Calculated properties

Formula  System  Functional  Remark  Result
Si(100)-(2×1), with one F on each dimer atom  etch step F2(g) → F (on a further Si) + F (on a further Si and its neighbour Si), with the surface's Si-Si parted (the first reaction of F2 near the C-Si dimer bond of (*Si)2(*SiF)CF; C in place of the reacting Si atom), 1.18 nm² cell  r²SCAN+rVV10  its k-points omit Γ, so the gap may be too wide  calculated gap of the thin slab with its surface states (before the step) 1.37 eV; calculated gap of the thin slab with its surface states (at the transition state) 0.38 eV; calculated gap of the thin slab with its surface states (with the products adsorbed) 1.33 eV
β-Si3N4(0001) with 6.0 NH2 and 6.0 NH per nm²  etch step (*N)2(*NH)SiH + HF(g) + H2O(g) → (*N)2SiHF···*NH2 + H2O(g) (HF adding across the Si-N back bond (to *NH), with H2O as the proton's relay), 1.50 nm² cell  HSE06-D3(BJ)//r²SCAN+rVV10  -  calculated gap of the thin slab with its surface states (before the step) 4.23 eV; highest occupied level of the slab (before the step, relative to vacuum) -4.96 eV; lowest unoccupied level of the slab (before the step, relative to vacuum) -0.73 eV; calculated gap of the thin slab with its surface states (at the transition state) 4.77 eV; calculated gap of the thin slab with its surface states (after the step, with any gaseous product gone) 4.30 eV; highest occupied level of the slab (after the step, with any gaseous product gone, relative to vacuum) -5.07 eV